compound  space group  system  functional  result
TiSn2O6  P42/mnm  (101) surface, ending in half a plane of Ti over O, from the bulk band edges  HSE06  E_vac − E_CBM 4.81 eV
monoclinic C15H12Br2N2O3  Cc  substitutional chlorine on the oxygen site, site 4a at 0.22 0.09 0.71  HSE06  trap level E_t − E_v (0/+1) 1.78 eV; trap depth E_c − E_t (0/+1) 1.40 eV